First-principles data

Compound & Symmetry & System & Method & Remark & Result \\
\hline
BaTiO$_3$(001) & C2/c & 11.9 Å thick & r²SCAN+D3(BJ)-ATM & - & VBM depth below vacuum 5.77 eV \\
Mg$_2$NiSi(11$\bar{2}$0) & P6$_3$/mmc & 8.2 Å thick & PBEsol & - & γ$_{surf}$ 1.18 J/m2 \\
Mg3HfNi4 & P4/mmm & (110) surface, 10.9 Å film & HSE06 & - & vacuum work function 4.02 eV \\
Ti2GaC & R3m & - & r2SCAN & - & a-axis length 3.059 angstrom; c lattice constant 20.20 angstrom \\
Hf$_2$PtAl$_2$ & P4/mbm & - & HSE06 & - & density of states within about 0.4 eV of the Fermi energy 0.261 states/eV per atom \\
Ca$_6$PdSb$_2$ & P$\bar{6}$2m & point defect As$_{Sb}$, sublattice concentration 1/6 & r2SCAN & - & ΔE$_{sub}$ -0.16 eV \\
zincblende InAs & F$\bar{4}$3m & point defect S$_{As}$, sublattice concentration 1/16 & PET-OMat-S+D3(BJ) (machine-learned potential) & - & ΔE$_{sub}$ -0.72 eV \\
As$_2$SSe$_2$ & R$\bar{3}$m & freestanding sheet, 1-layer & PBEsol+D3(BJ) & - & cleavage energy E$_{cl}$ 0.72 J/m2 \\
Ir$_2$Co & C2/m & - & r2SCAN & - & a-axis length 9.696 angstrom; unit-cell edge length b 2.692 angstrom; c lattice constant 6.293 angstrom; ρ 18.50 g/cm³; mean nearest-neighbour distance 2.587 angstrom; β (conventional cell) 104.3 deg \\
Mo$_2$Cr$_3$Fe & R$\bar{3}$m & point defect W$_{Mo}$, sublattice concentration 1/8 & r2SCAN & - & ΔE$_{sub}$ -0.08 eV \\
LaPdZnGe$_2$ & I$\bar{4}$m2 & - & HSE06 & doubtful: it includes the strain energy of another functional's geometry & E$_f$ -0.84 eV/atom \\
KNaSn$_2$Cl$_6$ & R3 & point defect Na$_{Sn}^{0}$ (6-fold site), periodic cell with 30 atoms & TASK & - & total spin moment per cell 1 μB; maximum local spin moment 0.343 μB \\
BaNi$_4$O$_8$ & R$\bar{3}$m & point defect W$_{Ni}$ (site 1 of 2), with 25% tungsten & PBEsol+DMFT & - & largest long-lived d-shell local moment in the paramagnetic state 1.319 μB; maximum instantaneous local moment of a d shell 1.583 μB \\
Pt$_4$PdZn$_5$ & P4/mmm & - & MS0 & - & density of states within about 0.2 eV of the Fermi energy 0.214 states/eV per atom \\
V$_3$Mo & Fm$\bar{3}$m & point defect Ti$_{Mo}$, sublattice concentration 1/8 & r²SCAN+D3(BJ) & - & ΔE$_{sub}$ 0.51 eV \\
MnCoFe$_4$Pt$_2$Pd$_2$Ni$_2$ & Pm & - & r2SCAN & - & E$_f$ -0.11 eV/atom \\